Calculated properties

Crystal & Symmetry & System & Method & Result \\
\hline
PtPd$_2$Ni$_5$ & Pmm2 & V$_\text{Pt}^{0}$ center, 32-atom simulation cell & DFT-PBEsol & density of states within about 0.4 eV of the Fermi level 1.500 states/eV per atom; spin polarisation near the Fermi level -56.00 %; net spin moment of the cell 17.59 μB; largest spin moment on one atom 0.794 μB \\
Co$_2$HfSi$_2$ & I4/mmm & Ti$_\text{Hf}$ center, substitution level 1/5 & DFT-r2SCAN & density of states within about 0.4 eV of the Fermi level 0.486 states/eV per atom \\
BaOs4Sb12 & Im-3 & neutral Sb vacancy, 34-atom cell & vdW-DF & density of states within about 0.4 eV of the Fermi level 0.553 states/eV per atom \\
VTe2 & P-3m1 & Ti substituting for V, 1 in 9 & MS-B86bl & density of states within about 0.4 eV of the Fermi level 0.582 states/eV per atom; spin polarisation near the Fermi level 59.67 %; net spin moment of the cell 10.9 μB; largest spin moment on one atom 1.628 μB \\